Computed values

AlIn3P4 (space group P-43m)
functional: WC
average volume per atom: 24.5 Å³/atom

HfNI (space group No. 166), 2D sheet, 1 ML
functional: DFT (LDA)
E_vac − E_VBM: 5.20 eV

α-cristobalite SiO2, (001) surface plane, d_slab = 5.3 Å
functional: HSE06@PBE
calculated energy gap: 5.24 eV
experiment: bulk SiO2 (amorphous, fused silica): band gap = 8.9 eV

PdSi (space group No. 198), (001) surface plane, d_slab = 9.7 Å
functional: DFT-PBEsol
near-Fermi-level density of states (DOS, window half-width ≈ 0.2 eV): 0.363 states/eV per atom

W2Mo3 (space group No. 12)
functional: DFT-PBE
near-Fermi-level density of states (DOS, window half-width ≈ 0.2 eV): 0.547 states/eV per atom

HfZr2CN2 (space group No. 71)
functional: DFT-PBE
average volume per atom: 12.3 Å³/atom

Sn3GeSi2N8 (space group No. 6)
functional: rev-vdW-DF2
calculated widest gap in the density of states around E_F: 1.143 eV
calculated HOMO-LUMO energy gap ΔE_HL: 1.143 eV

Nb6AlSiC4 (space group No. 187), B_C (site 2 of 2), on 1 of 16 sublattice sites
functional: SevenNet-0 (machine-learned potential)
ΔE_sub: -0.04 eV

Ca2SiCO6 (space group No. 155)
functional: DFT-r2SCAN
maximum phonon frequency at Γ (simulation cell): 1390 cm^-1
mixing enthalpy with respect to R-3c CaCO3 and R-3c CaSiO3: 28.44 meV atom⁻¹

CdZnS2 (space group R3m), (11-20) surface, 3.9 Å film
functional: DFT-PBE
E_vac − E_CBM: 3.43 eV

Al2GaN3 (space group No. 139), O_N (next to 2 Al and 4 Ga), on 1 of 15 sublattice sites
functional: DFT-r2SCAN
remark: doubtful: it includes the strain energy of another functional's geometry
ΔE_sub: -0.46 eV

C54 TiGe2
functional: PW91
remark: doubtful: it includes the strain energy of another functional's geometry
formation energy per atom: -0.41 eV/atom

TiTaGe2Si2 (space group No. 5)
functional: DFT-PBE
remark: doubtful: it includes the strain energy of another functional's geometry
formation energy per atom: -0.38 eV/atom

InAl2P3 (space group No. 156), (11-20) surface plane, d_slab = 8.0 Å
functional: DFT-PBE
E_vac − E_VBM: 5.59 eV

YScAl4N6 (space group Cm)
functional: DFT-PBE
formation energy per atom: -1.22 eV/atom

Zr2PdZn (space group No. 123)
functional: DFT-PBE
near-Fermi-level density of states (DOS, window half-width ≈ 0.2 eV): 0.813 states/eV per atom
average electron speed at the Fermi level: 3.542 10⁵ m/s

WP, (100) slab, thickness ~9 Å, N replacing the outermost P atoms
functional: DFT-PBE
mean nearest-neighbour (NN) spacing: 2.230 Å
thickness d from the bottommost to the topmost atom: 7.708 Å
nearest-neighbour separation between a substitutional atom and the host film: 1.941 Å

CsRbH2 (space group No. 166), (11-20) surface plane, d_slab = 4.4 Å
functional: WC
E_vac − E_VBM: 3.19 eV

CeNiAs (space group No. 194)
functional: DFT-r2SCAN
remark: doubtful
near-Fermi-level density of states (DOS, window half-width ≈ 0.4 eV): 1.104 states/eV per atom
near-E_F spin polarization: 69.06 %

Ga2AsSb (space group No. 156), (11-20) surface plane, d_slab = 10.6 Å
functional: HSE06+D4
E_vac − E_CBM: 3.73 eV

Cd2ZnS3 (space group No. 5)
functional: Stillinger-Weber (force field)
average volume per atom: 23.1 Å³/atom

rutile IrO2, (100) surface plane, d_slab = 6.8 Å
functional: DFT-PBE
surface energy per unit area: 1.89 J/m²

C11b FeAl2, (100) surface plane, d_slab = 8.9 Å
functional: DFT-PBE
remark: doubtful
surface energy per unit area: 2.51 J/m²

In2GaAlN4 (space group No. 4), Zn_Ga, on 1 of 4 sublattice sites
functional: DFT-PBE
remark: doubtful: it includes the strain energy of another functional's geometry
ΔE_sub: 1.93 eV

CsKSiF6 (space group No. 216)
functional: LAK
average volume per atom: 17.1 Å³/atom

HfZrSe4 (space group No. 12), 2D sheet, N = 2 layers
functional: HSEsol
calculated smallest direct gap: 0.923 eV

anatase TiO2, (100) surface plane, d_slab = 5.7 Å
functional: Buckingham (force field)
surface energy per unit area: 1.64 J/m²
experiment: TiO2 (anatase, I41/amd): mean surface energy = 0.74 J/m² (anhydrous surface)

scheelite-type CaZnF4
functional: DFT-r2SCAN
lattice parameter a: 5.267 Å
length of lattice vector c: 10.99 Å
calculated density: 3.953 g/cm³
mean nearest-neighbour (NN) spacing: 2.000 Å
minimum nearest-neighbour distance: 1.934 Å
experiment: a = 5.279, c = 11.021 Å (scheelite)

Ta2NbN3 (space group No. 190)
functional: DFT (LDA)
near-Fermi-level density of states (DOS, window half-width ≈ 0.4 eV): 0.123 states/eV per atom

Ba3Zn3AsPTeO14 (space group No. 143)
functional: DFT-PBE
calculated density: 5.006 g/cm³
mean nearest-neighbour (NN) spacing: 1.897 Å
lattice parameter a: 8.712 Å
length of lattice vector c: 5.377 Å
mean separation ⟨d⟩ between phosphorus and its 4 closest neighbors: 1.561 Å
mean separation ⟨d⟩ between arsenic and its 4 closest neighbors: 1.724 Å

NbWMo2S8 (space group No. 25), W_Mo× (site 2 of 2), 24-atom supercell, referenced to the pure elements
functional: PET-OMAD-S (machine-learned potential)
remark: doubtful: it includes the strain energy of another functional's geometry
E_form: 0.17 eV

CsKGe2I6 (space group No. 160)
functional: PET-MAD-S 1.6 (machine-learned potential)
remark: doubtful: the cell and its end members may not have kept one structure
mixing enthalpy with respect to R3m CsGeI3 and R3m KGeI3: 1.031 meV atom⁻¹